Pb2ZrTiO6 (No. 160), point defect Sn_Zr by DFT (r2SCAN) (remark: this charge state isn't settled) -> dNN(Sn–O) at q = +1 2.02 Å, off-centre displacement of the Sn atom at charge +1 0.15 Å, dNN(Sn–O) at q = 0 2.03 Å, off-centre displacement of the Sn atom at charge 0 0.11 Å, dNN(Sn–O) at q = -2 2.20 Å, off-centre displacement of the Sn atom at charge -2 0.19 Å